Simulation summary

bilayer of GaSe-type Ga2SeTe (Te-Ga-Ga-Se from the bottom) on SnSe2 in AbC AccA stacking, sites lettered from the bottom, anions in capitals, strained to a common lattice; LDA (remark: not checked against measurements; rough, as the gap is nearly or fully closed); interlayer distance between facing atomic planes 3.014 Å; potential step ΔV (upper minus lower vacuum) 133.7 mV; rigid-layer shear (C) mode frequency 17.9 1/cm; interlayer breathing frequency ωLB in the rigid-layer model 27.7 1/cm
fluorinated anatase-phase TiO2(001) with 4.7 nm⁻² of terminal F, etch step HF(g) → F (on 1 Ti) + H (on 1 O), with the surface's Ti-F formed (HF splitting its H-F bond, starting over Ti and O), 1.28 nm² cell; HSE06-D3(BJ)//r²SCAN+rVV10 (remark: not checked against measurements; other bonds change too); relative energy of the most energetically favourable product found for the same dissociation (separated reactants taken as zero, bonding possibly unlike that in the equation) -0.79 eV